Computed values

HfMnAu4 (P4/mmm), at 16 GPa / DFT (LDA) / electronic DOS in a window of about ±0.2 eV centered on the Fermi energy 0.440 states/eV per atom / spin polarization P close to the Fermi level 18.10 % / highest spin magnetic moment among all atomic sites 3.615 Bohr magnetons
tetragonal Ba4SbTe2I (I4/mmm, No. 139) / vdW-DF-cx / direction-averaged hole mass m_h (harmonic mean) 0.384 mₑ
KAgTiF6 (P312) / DFT (r2SCAN) (remark: doubtful) / electron effective mass 6.88 mₑ
orthorhombic SnAu2Ba2 (Immm, No. 71) / MACE-MPA-0 (machine-learned potential) / K_0 38 GPa
orthorhombic ZnAsS (Pmn2_1, No. 31) / DFT (PBEsol) / minimum optical phonon frequency ω_min at the Γ point (imaginary modes negative) 52.00 cm⁻¹
c-BN, -2.4% [001] uniaxial strain / hybrid DFT (HSE06) / calculated energy band gap 5.3 eV [experimental value: unstrained BN (zincblende, F-43m): band gap = 6.4 eV (300 K, indirect)]
orthorhombic Al3NP2 (Imm2, No. 44), at p = 10 GPa / hybrid DFT (HSE06) / atomic volume 15 Å³/atom
tetragonal Ni2LiP2 (I4/mmm, No. 139), biaxial ε_∥ = +1.5%, (001) plane / hybrid DFT (HSE06) / electronic DOS in a window of about ±0.2 eV centered on the Fermi energy 0.354 states/eV per atom / energy difference ΔE with respect to the unstrained lattice 3.424 meV per atom / mean in-plane normal stress in the tension-positive convention 2.853 GPa